Task: estimate the r2SCAN meta-GGA result for Ta2Mo3Fe in R-3m (remark: doubtful).
Answer: formation enthalpy 0.0 eV per atom

Q: What does r2SCAN meta-GGA give for NbRhP in Pnma?
A: The mean density of states in a window of roughly ±0.4 eV centred on E_F is 0.582 states/eV per atom, the G_Hill is 89.68 GPa, the VRH Young's modulus is 239.9 GPa, the Hill-averaged Poisson ratio is 0.338, the polycrystalline longitudinal sound velocity is 6.429 km s⁻¹ and the transverse acoustic velocity v_T in polycrystalline form is 3.183 km s⁻¹.

Task: estimate the r2SCAN meta-GGA result for the (10-10) surface of SrMgAg2Ga2 in P-3m1 (11.6 Å film).
Answer: workfunction 4.2 eV

Task: estimate the SevenNet-l3i5 (machine-learned potential) result for Fe_Mn in cubic perovskite CsMnCl3 (1 out of 8).
Answer: substitutional energy 1.6 eV